{"formula": "Si(100)-(2×1), with one H on each dimer atom versus methylated amorphous SiO2 (a model of SiOCH), with 2.8 Si-CH3 and 1.4 OH per nm²", "case": "initial uptake of SiH2I2 after the inhibitor (dimethylamino)trimethylsilane (100 Pa; a full layer wherever it stays), precursor at 10 Pa", "xc": "transition-state theory on rev-vdW-DF2//r2SCAN+rVV10 (no better than guessing on published processes)", "remark": "this method missed its lab check on sticking probabilities; first steps on ideal surfaces, not a film's selectivity; one patch of a glass that a learned potential made; the limits are for a further step that takes 1 s or no time; the slab may have a lower form; this approach missed its lab check on selectivity; uptake on H-terminated Si is rough; uptake on SiOCH may be too low", "log10(uptake rate on H-terminated Si / uptake rate on SiOCH) at 250 °C (lower bound)": -1.4, "log10(uptake rate on H-terminated Si / uptake rate on SiOCH) at 400 °C (lower bound)": -0.8, "log10(uptake rate on H-terminated Si / uptake rate on SiOCH) at 550 °C (lower bound)": -0.5, "upper bound of log₁₀ of the uptake rate on hydrogen-terminated silicon relative to SiOCH at 250 °C": 0.4, "upper bound of log₁₀ of the uptake rate on hydrogen-terminated silicon relative to SiOCH at 400 °C": 0.6, "upper bound of log₁₀ of the uptake rate on hydrogen-terminated silicon relative to SiOCH at 550 °C": 0.7}